Simulation summary

Fe2SiO3Se (Pbam, no. 55) was studied in r2SCAN+rVV10, where its ΔE_f equals -1.75 eV atom⁻¹.